Simulation summary

- low-density a-InGaZnO4 (ρ = 4.75 g/cm³), mean spectrum of 8 random O atoms, quenched sample no. 7, free of defects, convolved with a 1 eV broadening function, energies calibrated on the observed peak of ZnO: r²SCAN with half a core hole (remark: such values missed their lab check; a learned potential made the glass) onset of the O K-edge absorption (where the cross-section reaches 0.25 Mb) 531.81 eV, centroid of the O K-edge absorption (over 528 to 548 eV) 538.97 eV, peak energy of the O K-edge absorption (the only peak) 535.5 eV
- Si3Ge (P-4m2) with Tl on 3.12% of the Ge sites (3.8×10²⁰ cm⁻³), ordered alloy, periodic array of neutral dopants, at the undoped r2SCAN lattice, no spin-orbit coupling: r2SCAN (remark: the same calculation in HSE06 missed its lab check) optical effective mass along c (undoped host with as many holes in rigid bands) 0.322 m_e, optical effective mass perpendicular to c (undoped host with as many holes in rigid bands) 0.325 m_e